| compound | case | method | remark | adsorption energy, defined as E(adsorbate/surface) − E(surface) − E(free adsorbate) [eV] |
|---|---|---|---|---|
| NH3 on Si(111) terminated by one H atom per surface Si atom | coverage 0.87 per nm², intact | r²SCAN+rVV10 | not checked against measurements | -0.13 |
| SiH2Cl2/chlorinated rutile-TiO2(110) (Cl_t 2.6 nm⁻², Cl_br 2.6 nm⁻²) | coverage 0.87 per nm², intact | HSE06-D3//r²SCAN+rVV10 | not checked against measurements; depends on the slab's thickness; at best metastable, as a reacted form is lower in r2SCAN+rVV10 | -0.89 |